When the (100) surface plane of IrRhNi₂ (space group I4̄m2) (3.6 Å thick film) is calculated with r2SCAN meta-GGA, the electron work function is 5.18 eV.
When the (101̄0) surface plane of Pd₂InGa (space group P6₃/mmc) (10.8 Å thick film) is calculated with optPBE-vdW, the electron work function is 4.57 eV.